Simulation summary

1. TaNbO5 in Pmn2_1, orthorhombic, +3% uniaxial deformation along [001]: GGA-PBE E(ε) − E(0) 7.775 meV atom⁻¹, applied uniaxial stress (σ > 0 for tension) 5.874 GPa
2. SbI3, sheet, +0.8% biaxial strain in its plane: r²SCAN E(ε) − E(0) 0.418 meV atom⁻¹, mean normal membrane stress (tension positive) 0.147 N/m
3. ScGaZnO4 in R3m, -4.5% uniaxial strain along [11-20]: PET-OMat-S (machine-learned potential) E(ε) − E(0) 14.08 meV atom⁻¹, applied uniaxial stress (σ > 0 for tension) -8.720 GPa
4. Ru2GeSi in P4/mmm, -2% biaxial strain in the (110) plane: MACE-MPA-0 (machine-learned potential) E(ε) − E(0) 14.03 meV atom⁻¹, average in-plane stress (tensile positive) -9.031 GPa